First-principles data

| formula | theory | elastic constant C11 [GPa] | elastic constant C12 [GPa] | elastic constant C13 [GPa] | elastic constant C33 [GPa] | elastic constant C44 [GPa] |
|---|---|---|---|---|---|---|
| beta-tritin tetranitride | PET-OMAD-S (machine-learned potential) | 151.2 | 108.9 | 68.73 | 238.0 | -15.64 |